Computed values

Q: What does r2SCAN meta-GGA give for the (010) surface plane of WCaON2 (Pmc2_1) (O termination above Ca)?
A: The specific surface energy is 0.63 J m⁻².

Q: What does r2SCAN+rVV10 give for the (512) surface plane of Ba6Te2Se3S (C2/m) (Ba2TeSe (out of Ba6Te2Se3S) termination above Ba4TeSe2S (out of Ba6Te2Se3S) and Ba6Te2Se3S)?
A: The specific surface energy is 0.57 J m⁻².

Task: estimate the r2SCAN meta-GGA result for the (001) surface of LiSr2Al(CN2)4 (C2/c) (ending in half a plane of N over C).
Answer: specific surface energy 0.47 J m⁻²

Q: What does r2SCAN meta-GGA give for the (131) surface plane of HfY5N6 (C2/m) (N termination above Y5HfN4)?
A: The specific surface energy is 1.22 J m⁻².

Q: What does r2SCAN meta-GGA give for the (101) surface plane of Mn2PrSi2 (I4/mmm) (half a layer of Pr termination above Mn)?
A: The specific surface energy is 1.63 J m⁻².

Q: What does r2SCAN meta-GGA give for the (11-20) surface of MgHgO2 (R-3m) (ending in MgHgO2 over MgHgO2)?
A: The specific surface energy is 0.74 J m⁻².

Q: What does r2SCAN meta-GGA give for the (001) surface plane of Sn2Zr (Fddd) (Sn2Zr termination above Sn2Zr)?
A: The specific surface energy is 1.31 J m⁻².

Task: estimate the r2SCAN meta-GGA result for the (11-22) surface plane of WPdSrO6 (P312) (half a layer of O termination above O, half a layer of O and SrPdW).
Answer: specific surface energy 0.96 J m⁻²

Task: estimate the r2SCAN meta-GGA result for the (101) surface plane of K2NiF4-type RuBa2O4 (I4/mmm) (half a layer of O termination above Ba).
Answer: specific surface energy 1.08 J m⁻²

Q: What does r2SCAN meta-GGA give for the (001) surface plane of Co2LaGe2 (I4/mmm) (half a layer of La termination above Ge)?
A: The specific surface energy is 1.27 J m⁻².

Task: estimate the r2SCAN meta-GGA result for the (010) surface plane of PdIrB (Fdd2) (B termination above IrPd).
Answer: specific surface energy 2.00 J m⁻²

Q: What does r2SCAN meta-GGA give for the (11-20) surface plane of Zn2Ba2O2TeSe (P3m1) (Zn2Ba2O2TeSe termination above Zn2Ba2O2TeSe)?
A: The specific surface energy is 0.43 J m⁻².

Task: estimate the r2SCAN+rVV10 result for the (310) surface plane of Cd2MgSe2S (Cmc2_1) (CdSe termination above MgCdSeS).
Answer: specific surface energy 0.52 J m⁻²

Q: What does r2SCAN meta-GGA give for the (101) surface of PtSe (P42/mmc) (ending in Se over 2 Pt)?
A: The specific surface energy is 0.74 J m⁻².

Q: What does r2SCAN+U give for the (001) surface of Mn3(BO3)2 (Pnnm) (ending in Mn over 2 O)?
A: The specific surface energy is 0.99 J m⁻².

Q: What does r2SCAN meta-GGA give for the (101) surface plane of HfScSb (P4/nmm) (Sb termination above Hf)?
A: The specific surface energy is 1.58 J m⁻².

Task: estimate the r2SCAN+rVV10 result for the (10-1) surface of Sn2Se3S (P-1) (ending in Se (out of Sn2Se3) over S, Sn2Se2 (out of Sn2Se3) and Sn2Se3).
Answer: specific surface energy 0.37 J m⁻²

Task: estimate the r2SCAN+rVV10 result for the (10-1) surface of Y6GaTe5 (C2/m) (ending in Y over Y4GaTe5).
Answer: specific surface energy 0.68 J m⁻²

Task: estimate the r2SCAN meta-GGA result for the (110) surface plane of cubic ZrN (half a layer of ZrN termination above ZrN).
Answer: specific surface energy 2.27 J m⁻²

Q: What does r2SCAN+rVV10 give for the (100) surface plane of InAg2SbS4 (Pmn2_1) (Ag termination above S)?
A: The specific surface energy is 0.59 J m⁻².

Task: estimate the r2SCAN meta-GGA result for the (001) surface plane of Ba2CaB2O6 (C2/m) (Ba termination above 2 O).
Answer: specific surface energy 0.42 J m⁻²

Task: estimate the r2SCAN meta-GGA result for the (110) surface plane of YSrBS4 (P2_1/m) (B termination above half a layer of S and 2 S).
Answer: specific surface energy 0.32 J m⁻²

Task: estimate the r2SCAN meta-GGA result for the (101) surface plane of Fe2YSi2 (I4/mmm) (half a layer of Y termination above Fe).
Answer: specific surface energy 1.99 J m⁻²

Task: estimate the r2SCAN+U result for the (110) surface plane of V2MnAg2SrO8 (C2/c) (O (out of AgVO2) termination above O, AgO, V, AgVO (out of AgVO2) and O).
Answer: specific surface energy 0.72 J m⁻²

Q: What does r2SCAN meta-GGA give for the (110) surface of L12 Pt3Sn (Pm-3m) (ending in half a plane of PtSn over 2 Pt)?
A: The specific surface energy is 1.61 J m⁻².

Q: What does r2SCAN meta-GGA give for the (101) surface of ScTi2Ga4 (I4/mmm) (ending in 2 Ga over Ti)?
A: The specific surface energy is 1.46 J m⁻².

Q: What does r2SCAN meta-GGA give for the (001) surface plane of Ag3La2Ca (P4/mmm) (half a layer of Ca termination above Ag)?
A: The specific surface energy is 0.92 J m⁻².

Task: estimate the r2SCAN meta-GGA result for the (010) surface plane of Eu2SiN3 (Cmce) (Eu termination above N).
Answer: specific surface energy 0.98 J m⁻²

Task: estimate the r2SCAN meta-GGA result for the (100) surface plane of V3BiSr2O11 (P-1) (O termination above O).
Answer: specific surface energy 0.56 J m⁻²

Q: What does r2SCAN meta-GGA give for the (101) surface plane of Nb3LiO8 (P2_1/c) (4 O termination above 4 O and LiNb3)?
A: The specific surface energy is 0.91 J m⁻².

Task: estimate the r2SCAN meta-GGA result for the (011) surface plane of La3SiN4F (Pnma) (F termination above La).
Answer: specific surface energy 0.99 J m⁻²

Q: What does r2SCAN+rVV10 give for the (0001) surface plane of In2BaP2 (P6_3/mmc) (In termination above P)?
A: The specific surface energy is 1.09 J m⁻².